Calculated properties

perovskite BaSnO3 (stress-free, space group Pm-3m, pseudocubic axes a ≤ b ≤ c, single domain at 0 K and fixed strain) was studied in r2SCAN+rVV10 with PBEsol's Born charges and ε∞ (remark: not checked against measurements), where its differential permittivity along b averaged over fields from −1 to +1 MV/cm equals 18.3, its induced dipole moment per unit volume along b in a 1 MV/cm field equals 1.54 μC cm⁻² and its stored energy density U under an electric field of 1 MV/cm along b equals 0.77 J/cm³.
Within r2SCAN-D4/SMD//B3LYP-D4, the aqueous cleavage of the Ge-O bond of GeH2(GeH3)-OH (a cluster model of germanium) by HF2⁻ (associative attack at 1 molar etchant, with 3 more water molecules included explicitly) (remark: this method missed its lab check; no saddle was found, so a constrained structure stands in for it) is found to have a Gibbs free energy of the first transition state (Ge-F bond formation and H transfer) relative to the separated reactants at 25 °C of 55.0 kJ mol⁻¹ and a ΔG of TS2 vs. separated reactants (Ge–O cleavage, 25 °C) of 30.3 kJ mol⁻¹.